First-principles data

Ni₂K₃Cl₇ [I4/mmm]
functional: r2SCAN+U
mean atomic volume: 24.3 Å³ per atom

In₃Pt₂Sc₃ [P-62m]
functional: DFT (r2SCAN)
mean atomic volume: 20.2 Å³ per atom